crystal & space group & case & theory & remark & result & measured \\
\hline
MgSn₃O₄ & Pmm2, no. 25 & - & PBE+D3(BJ) & - & direction-averaged hole mass m_h (harmonic mean) 0.650 m_0 & - \\
SnGeSSe3 & Cm & sheet, 1 layer & revPBE+D3(BJ) & doubtful & ionization energy 5.85 eV & - \\
cubic STO & Pm3̄m, no. 221 & - & HSE03 & - & calculated largest energy gap near the Fermi level 3.076 eV; calculated E_gap (HOMO-LUMO) 3.076 eV & band gap 3.25 eV (cubic perovskite) \\
iron pyrite (FeS₂) & - & phosphorus dopant on a sulfur site, 6.25% P & PBE+U & doubtful: the moment doesn't fit the electron count, so bands are partly filled on this k-mesh & total magnetization of the cell 14.88 μ_B; largest single-site spin moment (m_max) 2.240 μ_B & - \\